compound  symmetry  system  method  result
alpha-magnesium pyrovanadate  -  -2% [010] uniaxial strain  r2SCAN meta-GGA  energy relative to the unstrained structure 2.122 meV/atom; axial stress under uniaxial loading (tensile positive) -2.888 GPa
PtCo2Fe3Mn2  C2/m  +1.2% [001] uniaxial strain  PET-OMat-S (machine-learned potential)  energy relative to the unstrained structure 0.588 meV/atom; axial stress under uniaxial loading (tensile positive) 1.255 GPa
Al3BNP3  Cm  -  DFT (PBEsol)  strong-absorption edge at α = 10 × 10⁴ cm⁻¹ 2.334 eV; optical reflectivity at a wavelength of 589 nm 32.67 %; refractive index at 589 nm 3.637; optical extinction coefficient at a wavelength of 589 nm 0.324; refractive index at 193 nm 1.746; optical extinction coefficient at a wavelength of 193 nm 2.721
strontium cobalt tungstate  Fm-3m  -  vdW-DF-cx  magnetic moment 0.30 Bohr magnetons per atom
Ti2Pb3O5F4  I4/mmm  at a pressure of 16 GPa  HSE06 hybrid DFT  calculated electronic band gap 2.91 eV
C20H24N4O10  P-1  at 1.5 GPa  r2SCAN+rVV10  directionally averaged hole effective mass (harmonic mean) 3.868 m₀
Hg6S2SeTe3  P3m1  -  SevenNet-l3i5 (machine-learned potential)  arithmetic mean of the Voigt and Reuss shear moduli 9.19 GPa; isotropic Young's modulus in the Voigt–Reuss–Hill (VRH) scheme 25.41 GPa; elastic constant C11 49.46 GPa; elastic constant C12 33.54 GPa; elastic constant C13 24.93 GPa; elastic constant C33 58.62 GPa
SiH2Br2  C2/c  -  HSE06+D3  calculated direct band gap 6.226 eV